{"compound": "Mg2HgS3", "space_group": "Fdd2, no. 43", "method": "DFT-HSE06", "theoretical minimum vertical gap between the valence and conduction bands [eV]": 2.75, "theoretical band gap including spin-orbit coupling [eV]": 2.74, "theoretical spin-orbit-corrected direct band-gap energy [eV]": 2.74}
{"compound": "SrCuSb2", "space_group": "P4/nmm, no. 129", "method": "r2SCAN+rVV10", "bare intraband plasma frequency ħω_p [eV]": 4.92, "smallest principal Drude plasma energy ħω_p [eV]": 1.83, "lowest volume plasmon energy Ep [eV]": 2.48, "width of the transparent region above the plasmon frequency [eV]": 0.00, "plasmonic quality factor −ε1/ε2 at 633 nm": 0.29, "solar-weighted absorptance of an optically thick sample [%]": 41}
{"compound": "CaNi2In5", "space_group": "Immm, no. 71", "method": "DFT-r2SCAN", "bare intraband plasma frequency ħω_p [eV]": 4.56, "smallest principal Drude plasma energy ħω_p [eV]": 4.14, "lowest volume plasmon energy Ep [eV]": 11.83, "plasmonic quality factor −ε1/ε2 at 633 nm": 0.28, "solar-weighted absorptance of an optically thick sample [%]": 38, "luminous transmittance of a 10 nm thick film [%]": 24}
{"compound": "AuSn3Te4", "space_group": "R3m, no. 160", "method": "r2SCAN+rVV10", "occupied Te 5s band center relative to the Fermi level [eV]": -11.44, "number of 5p electrons per tellurium atom in filled states": 4.3, "occupied Te 5p band center relative to the Fermi level [eV]": -2.95}
{"compound": "Cu2Au3", "space_group": "I4/mmm, no. 139", "method": "DFT-r2SCAN", "DOS at the Fermi level (SOC included) [per eV per atom]": 0.29}
{"compound": "Mn4GaSiC2", "space_group": "P-6m2, no. 187", "method": "DFT-r2SCAN", "number of 3p electrons per silicon atom in filled states": 2.9, "occupied Si 3p band center relative to the Fermi level [eV]": -4.77, "number of 2p electrons per carbon atom in filled states": 3.4, "occupied C 2p band center relative to the Fermi level [eV]": -5.49}
{"compound": "LaMn2Ir3", "space_group": "P6/mmm, no. 191", "method": "DFT-r2SCAN", "shear modulus G [GPa]": 78.5, "E [GPa]": 204, "Poisson coefficient": 0.30, "density [g/cc]": 13.1, "inverse volume compressibility [GPa]": 168, "universal elastic anisotropy (AU)": 0.02}
{"compound": "CaCoF4", "space_group": "I41/a", "method": "r2SCAN+U", "formation energy [eV/atom]": -3.3}
{"compound": "C8H11BF4N6O2", "space_group": "P-1, no. 2", "method": "DFT-HSE06", "theoretical band gap [eV]": 4.1}
{"compound": "Sr6SbS4", "space_group": "Cmcm, no. 63", "system": "antimony-121 Mössbauer spectra", "method": "r2SCAN+rVV10", "δ(Sb) relative to InSb [mm/s]": 1.38, "Sb Mössbauer quadrupole coupling constant e²qQ [mm/s]": 6.92, "EFG Vzz (Sb) [×10²¹ V/m²]": -15.8, "asymmetry parameter η of the Sb EFG tensor": 0.60}
{"compound": "Cs4Cu2BiAs", "space_group": "Amm2", "method": "r2SCAN+rVV10", "formation energy [eV/atom]": -0.4}
{"compound": "orthorhombic TcF6", "method": "r2SCAN+rVV10", "mh* along c [m0]": 5.5, "a-axis hole effective mass [m0]": 9.6, "effective mass of holes in the b direction [m0]": 34}